Calculated properties

crystal; system; theory; remark; out-of-plane IR intensity per cell [km/mol]
alpha-cristobalite SiO2 (101) surface carrying 4.9 × 10¹⁴ single silanols/cm²; "band of the bend of OH bonded to Si (mixed with the Si-O stretch of OH bonded to Si; motion of the slab's own bonds; 4 modes per cell) at the reacting site after the step O-SiMe3* + SiCl4 → O-SiCl3* + SiMe3Cl (earlier: SiMe3(NMe2) binds at O-H and loses NMe2 as HNMe2), 1.6 nm² surface cell"; rev-vdW-DF2; "not checked against measurements; the product may have lower forms"; 320